First-principles data

Ba4SSe3 (R-3m), (11-20) facet, t_film = 4.6 Å
functional: r2SCAN+D4
calculated bandgap: 3.0 eV

SrMgAgAl2 (Imm2), (010) facet, t_film = 6.8 Å
functional: HSE12s
calculated bandgap: 0.0 eV

K3LaF6 (C2/m), (010) facet, t_film = 13.3 Å
functional: HISS+SOC
calculated bandgap: 8.1 eV

Ti3Mo2Pt (P4/mmm)
functional: r2SCAN+SOC
calculated bandgap: 0.0 eV

Pt2AuSn6 (P-31m)
functional: LDA
calculated bandgap: 0.0 eV

CaLaAgTe3 (P21/m), (010) facet, t_film = 4.3 Å
functional: HISS+SOC
calculated bandgap: 2.6 eV

Sc2CS (P63/mmc)
functional: HSE06
remark: doubtful
calculated bandgap: 0.4 eV

AlPS4 (C2/m), sheet, 1 layer thick
functional: HLE16
calculated bandgap: 2.7 eV

Fe3Pt2Ni (C2/m), (100) facet, t_film = 6.4 Å
functional: r²SCAN
calculated bandgap: 0.0 eV

Fr2Ni3S4 (Fmmm)
functional: r²SCAN
calculated bandgap: 1.1 eV

NbAuAl (I4mm), (100) facet, t_film = 8.9 Å
functional: HSE06
calculated bandgap: 0.0 eV

Ni3N (P6322), (11-20) facet, t_film = 4.5 Å
functional: PBEsol+DMFT
calculated bandgap: 0.0 eV

Ba3FeSb2O6 (P-3m1), (10-10) facet, t_film = 10.0 Å
functional: HSE06
remark: not the ground state
calculated bandgap: 0.0 eV

Si2GeSn (Ama2), (100) facet, 6.0 Å slab, dangling bonds saturated with H
functional: sX-LDA
calculated bandgap: 1.6 eV

HfTaCrN3 (C2/m)
functional: r²SCAN
calculated bandgap: 0.0 eV

TaB2 (I41/amd), (100) facet, t_film = 4.8 Å
functional: HISS
calculated bandgap: 0.0 eV
expt.: bulk TaB2 (phase not stated): band gap = 0 eV (metallic, no gap)

Ti3SiGe5 (C2)
functional: HISS
calculated bandgap: 0.0 eV

GaB4As5 (Imm2)
functional: HSE06
calculated bandgap: 1.1 eV

Nb6CuP2 (P-62m)
functional: LDA
calculated bandgap: 0.0 eV

Mg2Cd2Zn4Te3Se5 (Pm)
functional: r2SCAN0
calculated bandgap: 2.4 eV

W2Cr, (101) film, ≈12-Å-thick layer, film plane {310} in the underlying cubic frame, outermost W exchanged for Mo
functional: GGA-PBEsol
calculated bandgap: 0.0 eV

ScHf2Zn9 (C2/m), (100) surface, 4.2 Å film
functional: HSE06
calculated bandgap: 0.0 eV

PtNi2 (I41/amd), (001) facet, t_film = 22.0 Å
functional: HSE06
calculated bandgap: 0.0 eV

Pt2Ni5 (C2/m), (001) surface, 11.3 Å film
functional: HSE06
calculated bandgap: 0.0 eV

Sr2MnBiO6 (C2/m)
functional: AM05
calculated bandgap: 0.0 eV

LaY2Ag6Al6 (Fmmm)
functional: r2SCAN+D3(BJ)-ATM
calculated bandgap: 0.0 eV

Mg2Nb2O7 (C2/m)
functional: GGA-PBEsol
calculated bandgap: 3.4 eV

Ta3Nb2Ge (Cmmm)
functional: GGA-PBEsol
calculated bandgap: 0.0 eV

Zr3TiTe8 (R-3m), sheet, 1 layer thick
functional: HSE12s
calculated bandgap: 0.0 eV

BaCuSi (P4/nmm), (100) surface, 8.3 Å film
functional: HSE06
calculated bandgap: 0.0 eV

Cs2CeI5Br (Cm)
functional: r²SCAN
calculated bandgap: 0.9 eV

Y4CN (Imma), (110) facet, t_film = 7.5 Å
functional: r²SCAN
calculated bandgap: 0.0 eV